Simulation summary

- trigonal YbBe$_{11}$Se$_{12}$ [P31m]: HSE density ρ 4.46 g/cm3, energy above the lowest-energy combination of other phases 85 meV per atom
- cubic Co$_4$GeSi$_7$ [Fd$\bar{3}$m]: r²SCAN density ρ 5.48 g/cm3, energy above the lowest-energy combination of other phases 43 meV per atom, cohesive energy 4.96 eV atom⁻¹, density of states at the Fermi level 0.32 per eV per atom
- rhombohedral NdAuS$_2$ [R$\bar{3}$m]: r2SCAN+rVV10 density ρ 5.80 g/cm3, energy above the lowest-energy combination of other phases 159 meV per atom
- anatase HfO2 [I41/amd]: r²SCAN density ρ 8.32 g/cm3, cohesive energy 7.78 eV atom⁻¹; vs experimental value: HfO2 (phase not stated): cohesive energy = 7.815 eV per atom (heats of formation); HfO2 (tetragonal, P42/nmc): density = 10 g/cm³ (high-temperature form)
- monoclinic Ru$_2$GeSi [P2$_1$]: r²SCAN density ρ 9.20 g/cm3, energy above the lowest-energy combination of other phases 12 meV per atom, cohesive energy 5.74 eV atom⁻¹
- cubic LiAuAl$_2$ [Fm$\bar{3}$m]: r²SCAN density ρ 7.19 g/cm3, energy above the lowest-energy combination of other phases 95 meV per atom, cohesive energy 3.43 eV atom⁻¹, density of states at the Fermi level 0.17 per eV per atom
- PrEu2O3 [P-3m1]: r²SCAN density ρ 8.49 g/cm3, energy above the lowest-energy combination of other phases 10 meV per atom, density of states at the Fermi level 0.31 per eV per atom
- orthorhombic CsCdP [Cmcm]: r²SCAN density ρ 4.04 g/cm3, energy above the lowest-energy combination of other phases 111 meV per atom, cohesive energy 2.07 eV atom⁻¹
- tetragonal Ba$_5$Ir$_6$B$_6$ [I4/mmm]: r2SCAN+rVV10 density ρ 8.30 g/cm3, cohesive energy 6.06 eV atom⁻¹, density of states at the Fermi level 0.392 per eV per atom
- monoclinic WMoO$_6$ [P2$_1$/m]: r2SCAN+rVV10 density ρ 6.35 g/cm3, energy above the lowest-energy combination of other phases 51 meV per atom, cohesive energy 6.10 eV atom⁻¹
- orthorhombic LaRu$_2$B$_2$ [Fddd]: r²SCAN density ρ 7.97 g/cm3, energy above the lowest-energy combination of other phases -64 meV per atom, cohesive energy 6.37 eV atom⁻¹, density of states at the Fermi level 0.38 per eV per atom
- NaCl-type SnTe: r2SCAN+rVV10 density ρ 6.45 g/cm3, energy above the lowest-energy combination of other phases -39 meV per atom, cohesive energy 3.27 eV atom⁻¹; vs experimental value: density = 6.5 g/cm³, cohesive energy = 2.94 eV per atom (heats of formation)
- monoclinic Rb$_3$Al$_{11}$O$_{18}$ [C2/m]: r2SCAN+rVV10 density ρ 3.68 g/cm3, energy above the lowest-energy combination of other phases 48 meV per atom, cohesive energy 6.09 eV atom⁻¹
- hexagonal Mg$_2$W$_3$N$_5$ [P$\bar{6}$m2]: r²SCAN density ρ 11.35 g/cm3, energy above the lowest-energy combination of other phases 78 meV per atom, cohesive energy 6.01 eV atom⁻¹, density of states at the Fermi level 0.15 per eV per atom
- Ba2Ni9B6 [R-3c]: r²SCAN density ρ 6.99 g/cm3, energy above the lowest-energy combination of other phases -5 meV per atom, cohesive energy 5.21 eV atom⁻¹, density of states at the Fermi level 0.37 per eV per atom
- InGaTa4Te4 [P2/m]: r²SCAN density ρ 8.42 g/cm3, energy above the lowest-energy combination of other phases 44 meV per atom, cohesive energy 4.97 eV atom⁻¹, density of states at the Fermi level 0.32 per eV per atom
- trigonal GeSi$_3$ [P$\bar{3}$m1]: r2SCAN+rVV10 density ρ 3.16 g/cm3, energy above the lowest-energy combination of other phases 22 meV per atom, cohesive energy 4.61 eV atom⁻¹
- Rb4Nb4SbO6(B2O5)3(BO3) [P1]: r²SCAN density ρ 3.76 g/cm3, energy above the lowest-energy combination of other phases 17 meV per atom
- orthorhombic ZnV$_2$O$_6$ [Cmce]: r²SCAN density ρ 4.17 g/cm3, energy above the lowest-energy combination of other phases 10 meV per atom, cohesive energy 5.42 eV atom⁻¹; vs experimental value: ZnV2O6 (C2): density = 4.38 g/cm³ (single crystal, X-ray density)
- tetragonal Pr$_4$YPt$_2$Bi [I4/mcm]: r²SCAN density ρ 9.01 g/cm3, density of states at the Fermi level 1.016 per eV per atom
- orthorhombic Cd$_{31}$ReTe$_{24}$Se$_8$ [Cmm2]: r2SCAN+rVV10 density ρ 5.82 g/cm3, energy above the lowest-energy combination of other phases 67 meV per atom, cohesive energy 2.54 eV atom⁻¹
- rhombohedral Li$_3$Mn$_2$Al$_3$O$_8$ [R$\bar{3}$m]: r2SCAN+U density ρ 3.90 g/cm3, energy above the lowest-energy combination of other phases 91 meV per atom
- monoclinic Ta$_2$Ag [C2/m]: r²SCAN density ρ 14.56 g/cm3, energy above the lowest-energy combination of other phases 37 meV per atom, cohesive energy 6.23 eV atom⁻¹, density of states at the Fermi level 0.88 per eV per atom
- tetragonal TiTaFe$_4$Al$_2$ [P4/mmm]: r²SCAN density ρ 8.50 g/cm3, energy above the lowest-energy combination of other phases 28 meV per atom, cohesive energy 5.08 eV atom⁻¹, density of states at the Fermi level 0.67 per eV per atom
- orthorhombic Sr$_2$SnSe$_5$ [P2$_1$2$_1$2]: r2SCAN+rVV10 density ρ 5.30 g/cm3, energy above the lowest-energy combination of other phases -21 meV per atom, cohesive energy 4.00 eV atom⁻¹; vs experimental value: density = 5.34 g/cm³ (orthorhombic, 200 K, X-ray density)
- triclinic La$_7$Ni$_8$ScO$_{16}$(O$_2$)$_8$ [P1]: r2SCAN+U density ρ 5.48 g/cm3
- tetragonal LiZnSiPN$_4$ [I$\bar{4}$]: r²SCAN density ρ 4.00 g/cm3, energy above the lowest-energy combination of other phases 7 meV per atom, cohesive energy 4.75 eV atom⁻¹
- tetragonal MgNiSi [P4/nmm]: r²SCAN density ρ 4.15 g/cm3, energy above the lowest-energy combination of other phases 47 meV per atom, cohesive energy 4.06 eV atom⁻¹, density of states at the Fermi level 0.49 per eV per atom
- tetragonal InZr$_2$N$_2$ [P4/nmm]: r²SCAN density ρ 7.02 g/cm3, energy above the lowest-energy combination of other phases 141 meV per atom, cohesive energy 6.09 eV atom⁻¹, density of states at the Fermi level 0.29 per eV per atom
- fergusonite LaNbO$_4$: r²SCAN density ρ 5.86 g/cm3, energy above the lowest-energy combination of other phases -83 meV per atom, cohesive energy 7.03 eV atom⁻¹; vs experimental value: density = 5.906 g/cm³ (monoclinic, powder, X-ray density, XRD unit cell)
- hexagonal PbBe$_3$O$_4$ [P$\bar{6}$2c]: r²SCAN density ρ 5.97 g/cm3, energy above the lowest-energy combination of other phases 114 meV per atom, cohesive energy 5.61 eV atom⁻¹
- B6O [R-3m]: r²SCAN density ρ 2.62 g/cm3, energy above the lowest-energy combination of other phases -42 meV per atom; vs experimental value: density = 2.601 g/cm³